Calculated properties

[LDA] ordered TiSi0.5Ge0.5 in P-6m2, hexagonal, -2.4% biaxial strain in the (0001) plane, other dimensions held: Fermi-surface average of v_F = 2.983 10⁵ m/s, strain-induced change in total energy = 14.86 meV per atom, mean in-plane stress σ_∥ (positive = tensile) = -6.114 GPa
[r2SCAN] Sc4AlN5 in Immm, +1.5% biaxial strain in the (001) plane: cell volume per atom = 11.1 Å³/atom